Calculations on the reaction MoCl5 → MoCl4* + Cl* at a full inhibitor layer of octylphosphonic acid (bound by OctPO3H2 → PC8H18O3* + ½ H2; 5.0 per nm²) on bare TiN(100) surface (1.78 nm² supercell, gas pressure 10 Pa) with transition-state theory on r2SCAN+rVV10 (remark: not checked against measurements; an unconfirmed saddle; the adsorbed precursor is ionized, so this holds only at about one per cell; with estimated vibrations) yield a Arrhenius activation energy of the reaction from the adsorbed state (400 °C) of 0.83 eV, a log10 of the prefactor of the reaction from the adsorbed state in s⁻¹ (400 °C) of 10.8, a log10 of the rate constant of the reaction from the adsorbed state in s⁻¹ (400 °C) of 4.6 and a log10 of the forward rate per site in s⁻¹, ignoring the reverse reaction (400 °C) of 0.1.

With transition-state theory on r2SCAN+rVV10, we obtain for the reaction [C6H6N]H* + Hf(NMe2)4 → [C6H6N]Hf(NMe2)3* + HNMe2 (Hf(NMe2)4 = tetrakis(dimethylamido)hafnium) at a full inhibitor layer of aniline (bound by aniline → aniline*; 0.9 per nm²) on amorphous Al2O3 with 7.2 F per nm² (1.11 nm² cell, gas at 10 Pa) (remark: not checked against measurements; an unconfirmed saddle; one patch of a glass that a learned potential made; the slab has a lower form; with estimated vibrations) a Arrhenius activation energy of the reaction from the adsorbed state (250 °C) of 0.63 eV, a log10 of the prefactor of the reaction from the adsorbed state in s⁻¹ (250 °C) of 13.1, a log10 of the rate constant of the reaction from the adsorbed state in s⁻¹ (250 °C) of 7.0, a log10 of the reverse rate constant in s⁻¹ (250 °C) of 7.2 and a log10 of the reaction probability per collision (250 °C) of -0.1.

Calculations on the reaction Ru(tmm)(CO)3 → Ru(tmm)(CO)2* + CO (Ru(tmm)(CO)3 = tricarbonyl(trimethylenemethane)ruthenium) at a full inhibitor layer of (tert-butyl)(dimethylamino)dimethylsilane (bound by SiMe2(tBu)(NMe2) + H* → SiC6H15* + C2H7N; 0.7 per nm²) on methylated amorphous SiO2 (a model of SiOCH), with 2.8 Si-CH3 and 1.4 OH per nm² (1.45 nm² cell, gas at 10 Pa) with transition-state theory on r2SCAN+rVV10 (remark: not checked against measurements; a spectator ligand has slipped on or left its metal; from a constrained structure, not a true saddle; one patch of a glass that a learned potential made; the constraint may raise the top; the slab may have a lower form; the true top may be higher; with estimated vibrations) yield a Arrhenius activation energy of the reaction from the adsorbed state (250 °C) of 2.38 eV, a log10 of the prefactor of the reaction from the adsorbed state in s⁻¹ (250 °C) of 13.1, a log10 of the rate constant of the reaction from the adsorbed state in s⁻¹ (250 °C) of -9.9 and a log10 of the reaction probability per collision (250 °C) of -23.0.

Calculations on the reaction Ru(acac)2(CO)2 → Ru(acac)2(CO)* + CO* (Ru(acac)2(CO)2 = bis(acetylacetonato)dicarbonylruthenium) at a full inhibitor layer of bis(dimethylamino)dimethylsilane (bound by SiMe2(NMe2)2 → SiC6H17N2* + ½ H2; 1.9 per nm²) on pristine Ru(0001) (1.57 nm² supercell, gas pressure 10 Pa) with transition-state theory on optB88-vdW//r2SCAN+rVV10 (remark: not checked against measurements; from a constrained structure, not a true saddle; the inhibitors move aside, over an unknown barrier; the top may be a constrained point on the way into the layer; the top may be too high; with estimated vibrations) yield a Arrhenius activation energy of the reaction from the adsorbed state (250 °C) of 1.86 eV, a log10 of the rate constant of the reaction from the adsorbed state in s⁻¹ (250 °C) of -6.2, a log10 of the reverse rate constant in s⁻¹ (250 °C) of -0.7 and a log10 of the reaction probability per collision (250 °C) of -16.7.

Calculations on the reaction [C4H9S]* + HfCl4 → Cl* + [C4H9S]HfCl3* at a full inhibitor layer of butanethiol (bound by BuSH → C4H9S* + ½ H2; 6.1 per nm²), less one molecule per cell, on bare W(110) (1.48 nm² cell, gas at 10 Pa) with transition-state theory on r2SCAN+rVV10 (remark: not checked against measurements; from a constrained structure, not a true saddle; the reference layer relaxed to a lower form; the top may be a constrained point on the way into the layer; with estimated vibrations) yield a Arrhenius activation energy of the reaction from the adsorbed state (250 °C) of 0.64 eV, a log10 of the prefactor of the reaction from the adsorbed state in s⁻¹ (250 °C) of 11.6, a log10 of the rate constant of the reaction from the adsorbed state in s⁻¹ (250 °C) of 5.4, a log10 of the reverse rate constant in s⁻¹ (250 °C) of -1.1 and a log10 of the forward rate per site in s⁻¹, ignoring the reverse reaction (250 °C) of -3.8.

With transition-state theory on HSE06-D3(BJ)//r2SCAN+rVV10, we obtain for the reaction [C6H5N]H* + Y(MeCp)3 → [C6H5N]Y(MeCp)2* + MeCpH (Y(MeCp)3 = tris(methylcyclopentadienyl)yttrium) at a full inhibitor layer of aniline (bound by aniline + OH* → C6H6N* + H2O; 4.2 per nm²), less one molecule per cell, on amorphous HfO2 with 6.7×10¹⁴ OH/cm² (1.19 nm² supercell, gas pressure 10 Pa) (remark: not checked against measurements; an unconfirmed saddle; one patch of a glass that a learned potential made; with estimated vibrations) a Arrhenius activation energy of the reaction from the adsorbed state (250 °C) of 2.35 eV, a log10 of the rate constant of the reaction from the adsorbed state in s⁻¹ (250 °C) of -11.5, a log10 of the reverse rate constant in s⁻¹ (250 °C) of 3.7 and a log10 of the reaction probability per collision (250 °C) of -21.0.

With transition-state theory on rev-vdW-DF2//r2SCAN+rVV10, we obtain for the reaction [C2H4S2]H* + Hf(NMe2)4 → [C2H4S2]Hf(NMe2)3* + HNMe2 (Hf(NMe2)4 = tetrakis(dimethylamido)hafnium) at a full inhibitor layer of 1,2-ethanedithiol (bound by ethanedithiol + NH2* → C2H5S2* + NH3; 3.4 per nm²) on a-Si3N4 surface bearing 4.3 NH2 groups and 4.3 NH groups per nm² (1.16 nm² supercell, gas pressure 10 Pa) (remark: not checked against measurements; its edge-sharing tetrahedra may be unusually reactive; one patch of a glass that a learned potential made; the reference layer relaxed to a lower form; the slab has a lower form; the top may be a constrained point on the way into the layer; with estimated vibrations) a Arrhenius activation energy of the reaction from the adsorbed state (250 °C) of 0.22 eV, a log10 of the rate constant of the reaction from the adsorbed state in s⁻¹ (250 °C) of 11.0, a log10 of the reverse rate constant in s⁻¹ (250 °C) of 5.9 and a log10 of the reaction probability per collision (250 °C) of -2.4.

Calculations on the reaction Rh(acac)3 → C15H20O6Rh* + H* (by C-H scission; Rh(acac)3 = tris(acetylacetonato)rhodium) on pristine Cu(111) (1.48 nm² supercell, gas pressure 10 Pa) with transition-state theory on r2SCAN+rVV10 (remark: this method missed its lab check on sticking probabilities; a lower, reacted state exists) yield a Arrhenius activation energy of the reaction from the adsorbed state (250 °C) of 0.46 eV, a log10 of the prefactor of the reaction from the adsorbed state in s⁻¹ (250 °C) of 12.2, a log10 of the rate constant of the reaction from the adsorbed state in s⁻¹ (250 °C) of 7.8, a log10 of the reverse rate constant in s⁻¹ (250 °C) of 5.6 and a log10 of the reaction probability per collision (250 °C) of -2.8.

With transition-state theory on ωB97M-V//r2SCAN+rVV10, we obtain for the reaction O-H* + Zr(NMe2)4 → O-Zr(NMe2)3* + HNMe2 (Zr(NMe2)4 = tetrakis(dimethylamido)zirconium) at a full inhibitor layer of butanethiol (bound by BuSH + OH* → C4H9S* + H2O; 3.0 per nm²), less one molecule per cell, on hydroxylated monoclinic ZrO2(-111) with 4.5 bridging OH nm⁻² (1.33 nm² supercell, gas pressure 10 Pa) (remark: not checked against measurements; an unconfirmed saddle; other bonds change too; with estimated vibrations) a Arrhenius activation energy of the reaction from the adsorbed state (250 °C) of 0.45 eV, a log10 of the rate constant of the reaction from the adsorbed state in s⁻¹ (250 °C) of 8.7, a log10 of the reverse rate constant in s⁻¹ (250 °C) of 9.7 and a log10 of the reaction probability per collision (250 °C) of -0.2.

With transition-state theory on HSE06-D3(BJ)//r2SCAN+rVV10, we obtain for the reaction C5H13O2Si* + H2O → C5H14O3Si + H* at a full inhibitor layer of trimethoxy(propyl)silane (bound by Si(nPr)(OMe)3 + H* → SiC5H13O2* + CH4O; 2.0 per nm²) on amorphous WO3 with 4.1 OH/nm² (model of the native oxide on W) (1.46 nm² supercell, gas pressure 10 Pa) (remark: r2SCAN+rVV10 missed its lab check on layers' densities and losses; one patch of a glass that a learned potential made) a Arrhenius activation energy of the reaction from the adsorbed state (250 °C) of 1.04 eV, a log10 of the rate constant of the reaction from the adsorbed state in s⁻¹ (250 °C) of 0.6, a log10 of the reverse rate constant in s⁻¹ (250 °C) of 2.4, a Arrhenius activation energy of desorption of the gaseous product (250 °C) of 1.11 eV, a log10 of the rate constant of desorption of the gaseous product in s⁻¹ (250 °C) of 8.7 and a log10 of the reaction probability per collision (250 °C) of -12.5.

With transition-state theory on rev-vdW-DF2//r2SCAN+rVV10, we obtain for the reaction MoO2Br* + H2 → MoHO2* + HBr on AlN(0001) surface (3/4 ML NH2 + 1/4 ML NH3 atop Al) bearing N-MoO2Br* formed from N-H* and MoO2Br2 with release of HBr (1.00 nm² supercell, gas pressure 10 Pa) (remark: not checked against measurements; an unconfirmed saddle; the polar slab has an unscreened field; the precursor's own reaction is doubtful; with estimated vibrations) a Arrhenius activation energy of the reaction from the adsorbed state (250 °C) of 1.51 eV, a log10 of the rate constant of the reaction from the adsorbed state in s⁻¹ (250 °C) of -2.9 and a log10 of the reaction probability per collision (250 °C) of -15.6.

With transition-state theory on r2SCAN+rVV10, we obtain for the reaction Ru(tmm)(CO)3 → C7H5O3Ru* + H* (by C-H scission; Ru(tmm)(CO)3 = tricarbonyl(trimethylenemethane)ruthenium) at a full inhibitor layer of 3-hexyne (bound by hexyne → C6H9* + ½ H2; 3.0 per nm²) on pristine Pt(111) (1.67 nm² supercell, gas pressure 10 Pa) (remark: not checked against measurements; an unconfirmed saddle; with estimated vibrations) a Arrhenius activation energy of the reaction from the adsorbed state (250 °C) of 2.71 eV, a log10 of the prefactor of the reaction from the adsorbed state in s⁻¹ (250 °C) of 11.8, a log10 of the rate constant of the reaction from the adsorbed state in s⁻¹ (250 °C) of -14.3, a log10 of the reverse rate constant in s⁻¹ (250 °C) of 6.0 and a log10 of the reaction probability per collision (250 °C) of -26.7.